At the MACE-MPA-0 (machine-learned potential) level, a neutral Gd-on-In antisite in GdAu2In (space group Fm-3m) (32-atom cell, from the pure elements) shows an E<sub>f</sub> of -0.27 eV. According to r2SCAN meta-GGA, Si-site Ge (GeSi) in Rh<sub>2</sub>AgSi (space group P4/mmm) (1/8 substitution) has an average DOS within approximately ±0.4 eV of the Fermi level of 0.451 states/eV per atom. At the MACE-MPA-0 (machine-learned potential) level, a neutral O monovacancy (VO) (site 2 of 3) in Cs<sub>3</sub>ReO<sub>5</sub> (space group Cmcm) (36-atom supercell, referenced to the pure elements) shows an E<sub>f</sub> of 3.13 eV. At the HSE06 hybrid DFT level, a neutral Ru-on-Al antisite in TiNb2Ru4Al (space group R-3m) (32-atom cell, from the pure elements) (remark: doubtful: it includes the strain energy of another functional's geometry) shows an E<sub>f</sub> of 2.83 eV. At the MS-PBEl level, ScTiN (space group Pnma) (remark: doubtful: it includes the strain energy of another functional's geometry) shows a ΔE<sub>f</sub> of -1.17 eV per atom. According to DFT-LDA, a film, in (001) orientation, of TiPtAu (thickness ≈ 8 Å, indices referred to the ordered cell, Ag substituted for the outermost Au) has an average DOS within approximately ±0.2 eV of the Fermi level of 1.020 states/eV per atom. At the DFT (PBEsol) level, a BaPd<sub>2</sub>Al(100) slab (space group Pmmn) (t<sub>film</sub> = 4.3 Å) shows a surface formation energy of 0.98 J/m². At the r2SCAN+SOC level, a neutral B interstitial in HfTi4NbN6 (space group Pm) (24-atom cell, from the pure elements) (remark: doubtful: it includes the strain energy of another functional's geometry) shows an E<sub>f</sub> of 5.99 eV. At the r2SCAN meta-GGA level, the (110) surface of Ag5Al2 (space group I4/mmm) (8.7 Å film) shows an average nearest-neighbor distance of 2.717 Å, a vertical distance between the film's topmost and bottommost nuclei of 6.497 Å and a shortest interatomic distance of 2.678 Å. According to r2SCAN meta-GGA, a neutral Ge monovacancy (VGe) (site 2 of 4) in Ge<sub>2</sub>Si<sub>5</sub> (space group Cm) (Si-rich environment, 42 atoms per supercell) has an E<sub>f</sub> of 3.27 eV. According to rVV10, a freestanding sheet of ordered Zr<sub>0.25</sub>Ti<sub>0.75</sub>Te<sub>2</sub> (space group R-3m) (3L) (remark: doubtful) has an average DOS within approximately ±0.2 eV of the Fermi level of 0.388 states/eV per atom. According to r2SCAN+D4, silver potassium carbonate (KAgCO<sub>3</sub>) (space group Ibca) has a ΔE<sub>f</sub> of -1.45 eV per atom. At the HSE06 hybrid DFT level, ScGaIn6Al2N10 (space group C2) shows a volume per atom of 13.8 Å3/atom. At the HSE06 hybrid DFT level, a CuHgO<sub>2</sub>(010) slab (space group C2/m) (t<sub>film</sub> = 7.5 Å) shows a largest local magnetic moment (spin contribution) of 0.672 Bohr magnetons. At the revTPSS level, Ba<sub>2</sub>SrSi<sub>3</sub>O<sub>9</sub> (space group R-3m) shows a hole eff. mass (directional harmonic avg.) of 1.826 m_0. According to HSE06 hybrid DFT, an YScIrNi(110) slab (space group F-43m) (t<sub>film</sub> = 11.6 Å) has a calculated band gap of 0.00 eV. At the r2SCAN meta-GGA level, a film, in (010) orientation, of ordered Sr<sub>0.5</sub>Ca<sub>0.5</sub>Ga (thickness ≈ 8 Å, indices referred to the ordered cell, Mg substituted for the outermost Ca) shows a vacuum work function of 3.02 eV. According to r2SCAN+D3(BJ), Ta<sub>2</sub>CdBr<sub>6</sub> (space group C2/m) has a ΔE<sub>f</sub> of -0.95 eV per atom. According to MS0, Mo-site vanadium (6-fold site) in ordered W<sub>0.5</sub>Mo<sub>4.5</sub>Ge<sub>3</sub> (space group C2) (1/18 substitution) has an average DOS within approximately ±0.4 eV of the Fermi level of 0.625 states/eV per atom. At the r2SCAN meta-GGA level, the (11-20) surface of Ti3NiS6 (space group R-3) (5.8 Å film) shows an electron affinity of 5.13 eV. At the r2SCAN+D3(BJ)-ATM level, a perovskite cadmium metastannate(100) slab (t<sub>film</sub> = 8.4 Å) shows an ionization potential of 6.70 eV. At the PET-OMat-S (machine-learned potential) level, a neutral Pd vacancy (site 3 of 4) in Zr3Pd4Sb4 (space group P1) (33-atom cell, from the pure elements) shows an E<sub>f</sub> of 1.36 eV. At the DFT (PBEsol) level, the (0001) surface of Ag2ZrCl6 (space group R-3) (11.7 Å film) shows an ionization potential of 6.72 eV. At the DD-RSH-CAM level, N-site P (PN) (site 3 of 8) in ordered Ga<sub>0.25</sub>Al<sub>0.75</sub>BN<sub>2</sub> (space group Cm) (1/16 substitution) shows a calculated maximum gap around the Fermi energy of 3.397 eV and a calculated HOMO-LUMO gap of 3.397 eV. According to HSE06 hybrid DFT, RuCu<sub>5</sub> (space group C2/m) has a calculated band gap of 0.00 eV. According to HSE06 hybrid DFT, a HfPd<sub>8</sub>Al<sub>2</sub>(001) slab (space group Immm) (t<sub>film</sub> = 6.1 Å) (remark: doubtful) has a vacuum work function of 4.68 eV. At the DFT-LDA level, Be-site Fe (FeBe) in B3 beryllium selenide (1/27 substitution) (remark: doubtful: it includes the strain energy of another functional's geometry) shows a substitution energy E<sub>sub</sub> of 2.58 eV. According to HSE06 hybrid DFT, Ag<sub>3</sub>SiTe<sub>4</sub> (space group I-42m) has an average DOS within approximately ±0.4 eV of the Fermi level of 0.477 states/eV per atom. According to r2SCAN meta-GGA, a W<sub>2</sub>RuSe<sub>4</sub>(100) slab (space group P-1) (t<sub>film</sub> = 13.1 Å) has an ionization potential of 5.01 eV. According to DFT (PBEsol), Pb substituting for Li in LiNb3O8 (space group Cm) (1 in 4) (remark: doubtful: the moment doesn't fit the electron count, so bands are partly filled on this k-mesh) has a net μ<sub>spin</sub> per cell of 0.603 Bohr magnetons and a largest local magnetic moment (spin contribution) of 0.081 Bohr magnetons. According to rev-vdW-DF2, a Mg<sub>4</sub>Au<sub>2</sub>In(10-11) slab (space group R-3m) (t<sub>film</sub> = 11.9 Å) (remark: doubtful: it includes the strain energy of another functional's geometry) has a surface formation energy of 0.87 J/m². At the HSE06 hybrid DFT level, Lu-site In (InLu) in fergusonite lutetium orthotantalate (space group C2/c) (1/4 substitution) shows a substitution energy E<sub>sub</sub> of 6.13 eV.